Computed values

crystal	space group	case	method	remark	result
C4Hf3Mo	R-3m	-	PBEsol	-	N(E) within ~0.4 eV of E_F 0.235 states/eV per atom
CMn7NV	P4/mmm	-	LDA	doubtful	N(E) within ~0.4 eV of E_F 0.982 states/eV per atom; electron spin polarization in an energy window around E_F 22.59 %; largest atomic spin magnetic moment 2.353 Bohr magnetons; mixing enthalpy with respect to P4/mmm VMn7N2 and P4/mmm VMn7C2 14.14 meV atom⁻¹
Nb2CSn MAX phase	P63/mmc	Sb substituting for Sn, 25% Sb	PBEsol	-	N(E) within ~0.4 eV of E_F 0.487 states/eV per atom
Cr3Ga	Pm-3n	Hg incorporated on the Ga sublattice (Hg_Ga), 25% Hg	PBE	-	N(E) within ~0.4 eV of E_F 0.758 states/eV per atom
CdNi4O8Zn	F-43m	-	PBEsol+U	-	N(E) within ~0.4 eV of E_F 0.429 states/eV per atom; electron spin polarization in an energy window around E_F 99.88 %; largest atomic spin magnetic moment 1.336 Bohr magnetons
Ga4In2P3Sb3	Pmm2	Sn incorporated on the In sublattice (Sn_In), 1 in 4	PBE	doubtful	N(E) within ~0.4 eV of E_F 0.163 states/eV per atom
Al3CuPt	P3m1	Pd incorporated on the Pt sublattice (Pd_Pt), under +2% of biaxial strain in the (0001) plane, 1 in 9	r²SCAN	doubtful	N(E) within ~0.4 eV of E_F 0.211 states/eV per atom
HfN5Zr4	C2/m	-	vdW-DF-cx	-	N(E) within ~0.4 eV of E_F 0.338 states/eV per atom
CNTaW	Cm	-	rSCAN	-	N(E) within ~0.4 eV of E_F 0.090 states/eV per atom
Ag3Zn7	P3m1	-	PW91	-	N(E) within ~0.4 eV of E_F 0.251 states/eV per atom
Hf2ZrC3	Immm	-	PBE	-	N(E) within ~0.4 eV of E_F 0.138 states/eV per atom
A15 SnV3	-	Pb incorporated on the Sn sublattice (Pb_Sn), 25% Pb	r²SCAN	doubtful	N(E) within ~0.4 eV of E_F 1.065 states/eV per atom
W2MoVS8	Pmm2	-	LDA	-	N(E) within ~0.4 eV of E_F 0.237 states/eV per atom
AgLi2Sn	F-43m	neutral Ag monovacancy (V_Ag), 32-atom cell	PBE	-	N(E) within ~0.4 eV of E_F 0.296 states/eV per atom
CGe3Si4	P-43m	Al incorporated on the Si sublattice (Al_Si), 6.25% Al	PBE	doubtful	N(E) within ~0.4 eV of E_F 0.170 states/eV per atom
GeSi	Iba2	-	PBE	-	N(E) within ~0.4 eV of E_F 0.150 states/eV per atom; ΔH_mix from the Ia-3 end members Si and Ge 26.22 meV atom⁻¹
AlILiP	R3m	Zn incorporated on the Li sublattice (Zn_Li), 14.3% Zn	LDA	-	N(E) within ~0.4 eV of E_F 0.204 states/eV per atom
ZrPtSi2	Pmn21	-	r²SCAN	-	N(E) within ~0.4 eV of E_F 0.310 states/eV per atom
Ge2Ni3PtSi2	P4mm	Al incorporated on the Si sublattice (Al_Si) (10-fold site), under -1% of biaxial strain in the (001) plane, 25% Al	PBE	-	N(E) within ~0.4 eV of E_F 0.272 states/eV per atom
Ga2GeLi2Si	P-4m2	neutral Ge antisite on the Ga site (Ge_Ga), 24-atom cell	optB88-vdW	-	N(E) within ~0.4 eV of E_F 0.181 states/eV per atom
Sr2TiRuO6	P4/mmm	-	r²SCAN	-	N(E) within ~0.4 eV of E_F 0.359 states/eV per atom
CoNiSi4	R-3m	Pt incorporated on the Co sublattice (Pt_Co), 1 in 4	revPBE	-	N(E) within ~0.4 eV of E_F 0.229 states/eV per atom
Si4TiV	F222	-	SCAN	-	N(E) within ~0.4 eV of E_F 0.328 states/eV per atom
Mo3NbSe8	Pmm2	Te incorporated on the Se sublattice (Te_Se) (site 3 of 4), 1 in 16	PBE	doubtful	N(E) within ~0.4 eV of E_F 0.281 states/eV per atom
ScSe2TaTe2	P3m1	Bi incorporated on the Te sublattice (Bi_Te) (next to 3 Ta), 12.5% Bi	PBE+rVV10L	-	N(E) within ~0.4 eV of E_F 0.507 states/eV per atom
AlMg14Zn	Amm2	neutral interstitial O (O_i), 32-atom cell	PBE	-	N(E) within ~0.4 eV of E_F 0.392 states/eV per atom
CaGeHgSb2	P-6m2	Sc incorporated on the Ca sublattice (Sc_Ca), 12.5% Sc	LDA	doubtful: the cells may differ in a second way, such as a distortion that only some of them made, so their differences needn't come from the stated change	N(E) within ~0.4 eV of E_F 0.403 states/eV per atom
Ag2CuIn8Ni	P422	-	PBEsol	-	N(E) within ~0.4 eV of E_F 0.391 states/eV per atom; mixing enthalpy with respect to I422 AgCuIn4 and I422 AgNiIn4 -0.844 meV atom⁻¹
Fe2Co3Al	P4/mmm	-	r²SCAN	-	N(E) within ~0.4 eV of E_F 0.260 states/eV per atom; electron spin polarization in an energy window around E_F 16.11 %; largest atomic spin magnetic moment 3.003 Bohr magnetons
Zr3NbC4	R-3m	neutral C vacancy (next to 3 Nb and 3 Zr), 32-atom cell	PBEsol	-	N(E) within ~0.4 eV of E_F 0.260 states/eV per atom
Au3CuNi2Sn2	Amm2	-	PBEsol	-	N(E) within ~0.4 eV of E_F 0.496 states/eV per atom
lithium	P-3m1	substitutional Ga dopant (Ga_Li), 1 in 72	PBEsol	-	N(E) within ~0.4 eV of E_F 0.460 states/eV per atom